First-principles data

Calculations on a neutral zirconium vacancy defect (Vac_{Zr}) in a sheet of Zr2TiS6 (27-atom host supercell, chemical potentials taken from the elemental phases) with DFT (LDA) (remark: doubtful: it includes the strain energy of another functional's geometry) yield an E_form of 6.40 eV.

With DFT-r2SCAN, we obtain for a neutral nickel antisite on the gallium site (Ni_{Ga}) (12-fold site) in hexagonal YNi4Ga6 [P-6m2] (33-atom host supercell, chemical potentials taken from the elemental phases) an E_form of 0.59 eV.

Calculations on a neutral iron antisite on the aluminum site (Fe_{Al}) (8-fold site) in cubic Fe2AlSi [Pm-3m] (32-atom host supercell, chemical potentials taken from the elemental phases) with DFT-r2SCAN yield an E_form of 0.42 eV.

Calculations on a neutral nitrogen interstitial defect (N_{i}) in cubic Ca2PtAu [Fm-3m] (32-atom host supercell, chemical potentials taken from the elemental phases) with r²SCAN+D3(BJ)-ATM (remark: doubtful) yield an E_form of -0.12 eV.

Calculations on a neutral fluorine interstitial defect (F_{i}) in tetragonal ordered Sc0.5In0.5N [P-4m2] (32-atom host supercell, chemical potentials taken from the elemental phases) with DFT-PBEsol yield an E_form of -0.97 eV.

Calculations on a neutral aluminum vacancy defect (Vac_{Al}) (site 6 of 6) in orthorhombic Al6P2As3Sb [Pmm2] (24-atom host supercell, chemical potentials taken from the elemental phases) with DFT-r2SCAN yield an E_form of 3.25 eV.

With DFT-HSE06, we obtain for a neutral P interstitial in Al5P4Sb [I-4] (40-atom cell, from the pure elements) an E_form of 3.12 eV.

Calculations on a neutral lead vacancy defect (Vac_{Pb}) in trigonal La2PbI2 [P-3m1] (35-atom host supercell, chemical potentials taken from the elemental phases) with PBEsol+D3(BJ) (remark: doubtful: it includes the strain energy of another functional's geometry) yield an E_form of 2.80 eV.

With DFT-PBEsol, we obtain for a neutral lanthanum vacancy defect (Vac_{La}) (site 1 of 2) in tetragonal MgLa2Y [I-4m2] (36-atom host supercell, chemical potentials taken from the elemental phases) an E_form of 1.54 eV.

Calculations on a neutral Ca vacancy in CaRh3GaGe [P-6m2] (36-atom cell, from the pure elements) with MACE-MPA-0 (machine-learned potential) yield an E_form of 3.54 eV.

With DFT-HSE06, we obtain for a neutral Nb interstitial in NbMnAu2 [P4/mmm] (32-atom cell, from the pure elements) (remark: doubtful: it includes the strain energy of another functional's geometry) an E_form of 7.23 eV.

Calculations on a neutral germanium vacancy defect (Vac_{Ge}) in trigonal Y3AgAl3Ge2 [P31m] (27-atom host supercell, chemical potentials taken from the elemental phases) with DFT-HSE06 (remark: doubtful: it includes the strain energy of another functional's geometry) yield an E_form of 2.28 eV.

With r²SCAN+D4, we obtain for a neutral iodine vacancy defect (Vac_{I}) (6-fold site) in orthorhombic Ba4BiI5 [Immm] (30-atom host supercell, chemical potentials taken from the elemental phases) an E_form of 3.92 eV.

With DFT-HSE06, we obtain for a neutral zirconium vacancy defect (Vac_{Zr}) (site 3 of 4) in monoclinic Hf4Zr4CN7 [Cm] (48-atom host supercell, chemical potentials taken from the elemental phases) (remark: doubtful: it includes the strain energy of another functional's geometry) an E_form of 2.69 eV.

Calculations on a neutral O vacancy (3-fold site) in Sr2MgPoO6 [C2/m] (30-atom cell, from the pure elements) with r²SCAN+D3(BJ)-ATM yield an E_form of 2.31 eV.

With MACE-MPA-0 (machine-learned potential), we obtain for a neutral strontium vacancy defect (Vac_{Sr}) in cubic Sr2TiAlO6 [Fm-3m] (40-atom host supercell, chemical potentials taken from the elemental phases) an E_form of 8.05 eV.

Calculations on a neutral S vacancy (site 2 of 2) in CsAcS2 [R3m] (28-atom cell, from the pure elements) with DFT-HSE06 (remark: doubtful: it includes the strain energy of another functional's geometry) yield an E_form of 4.96 eV.

With DFT-r2SCAN, we obtain for a neutral Rh interstitial in La6RhSn2 [P31m] (27-atom cell, from the pure elements) an E_form of -1.84 eV.

With DFT-HSE06, we obtain for a neutral lanthanum vacancy defect (Vac_{La}) in hexagonal La3MnGaS7 [P63] (24-atom host supercell, chemical potentials taken from the elemental phases) (remark: not the ground state; doubtful: it includes the strain energy of another functional's geometry) an E_form of 9.19 eV.

With MACE-MPA-0 (machine-learned potential), we obtain for a neutral Si interstitial in Hf2RuSi2 [P4/mbm] (30-atom cell, from the pure elements) an E_form of 0.64 eV.

Calculations on a neutral tin vacancy defect (Vac_{Sn}) (next to 1 Se and 5 Te) in triclinic Sn2Ge4SeTe5 [P1] (24-atom host supercell, chemical potentials taken from the elemental phases) with PET-MAD-S 1.6 (machine-learned potential) yield an E_form of 0.62 eV.

With PET-OMat-S (machine-learned potential), we obtain for a neutral P vacancy in NaBeP [P63/mmc] (54-atom cell, from the pure elements) an E_form of 4.22 eV.

With DFT-PBEsol, we obtain for a neutral native tin interstitial (Sn_{i}) in monoclinic TiVSn2S8 [C2/m] (24-atom host supercell, chemical potentials taken from the elemental phases) an E_form of -0.73 eV.

With DFT-r2SCAN, we obtain for a neutral arsenic antisite on the bismuth site (As_{Bi}) in tetragonal Pd5BiAs [P4/mmm] (28-atom host supercell, chemical potentials taken from the elemental phases) an E_form of 0.31 eV.

Calculations on a neutral niobium vacancy defect (Vac_{Nb}) in rhombohedral LiNbO3 [R3c] (40-atom host supercell, chemical potentials taken from the elemental phases) with SevenNet-0 (machine-learned potential) yield an E_form of 15.91 eV.

Calculations on a neutral carbon vacancy defect (Vac_{C}) (site 1 of 2) in orthorhombic C3N [Cmmm] (C-rich limit, 32-atom supercell) with r²SCAN+D3(BJ) yield an E_form of 7.94 eV.

With vdW-DF-cx, we obtain for a neutral germanium vacancy defect (Vac_{Ge}) (4-fold site) in tetragonal Ca2Zn4AlGe3 [P-4m2] (40-atom host supercell, chemical potentials taken from the elemental phases) (remark: doubtful: it includes the strain energy of another functional's geometry) an E_form of 1.38 eV.

With DFT-HSE06, we obtain for a neutral Fe-on-Ta antisite in Ta4FeP [P4/mcc] (24-atom cell, from the pure elements) (remark: doubtful: it includes the strain energy of another functional's geometry) an E_form of 0.16 eV.

Calculations on a neutral Pt interstitial in Pt3S2Se2Te2 [C2/m] (27-atom cell, from the pure elements) with TM (remark: doubtful: it includes the strain energy of another functional's geometry) yield an E_form of 1.51 eV.

Calculations on a neutral Ti vacancy (next to 8 Al, 1 Ta and 3 Ti) in Ti5TaAl6 [Cmmm] (36-atom cell, from the pure elements) with optB88-vdW (remark: doubtful: it includes the strain energy of another functional's geometry) yield an E_form of 1.93 eV.

With DFT-HSE06, we obtain for a neutral S vacancy (site 1 of 3) in La3CdAlS7 [P63] (24-atom cell, from the pure elements) an E_form of 4.22 eV.

With AM05, we obtain for a neutral copper vacancy defect (Vac_{Cu}) (site 3 of 3) in tetragonal Ba2Cu4GeSb3 [P-4m2] (30-atom host supercell, chemical potentials taken from the elemental phases) (remark: doubtful: it includes the strain energy of another functional's geometry) an E_form of 0.47 eV.